{"compound": "Pu2O2S", "space_group": "P-3m1, trigonal", "method": "r2SCAN", "largest spin moment on one atom [μB]": 4.948}
{"compound": "Pd3Tl2Se2", "space_group": "R-3m, rhombohedral", "system": "neutral v_Pd, supercell size: 28 atoms, reference: pure elements", "method": "r2SCAN", "formation energy [eV]": 0.65}
{"compound": "Y3WO7", "space_group": "C2221", "system": "Se substituting for O (site 2 of 5), 1 in 28", "method": "vdW-DF2", "remark": "doubtful: it includes the strain energy of another functional's geometry", "substitution energy [eV]": 6.60}
{"compound": "Sn5Ge5Si6", "space_group": "P1", "method": "rev-vdW-DF2", "theoretical gap between filled and empty levels [eV]": 0.000}
{"compound": "Y2CBr2", "space_group": "R-3m", "system": "sheet, 2 layers", "method": "rVV10", "theoretical smallest direct gap [eV]": 0.920}
{"compound": "SrCuNiP2", "space_group": "I-4m2, tetragonal", "system": "Ag_Ni, sublattice concentration 1/5", "method": "MACE-MPA-0 (machine-learned potential)", "substitution energy [eV]": 0.87}
{"compound": "Bi3Sb3S2Te7", "space_group": "P1", "method": "r²SCAN+D3(BJ)", "hole mass (harmonic mean over directions) [m_e]": 0.213}
{"compound": "Co3Al2Si", "space_group": "P4/mmm", "system": "(110) surface, 3.9 Å film", "method": "HSE06", "remark": "doubtful: it includes the strain energy of another functional's geometry", "surface energy [J/m²]": 1.63}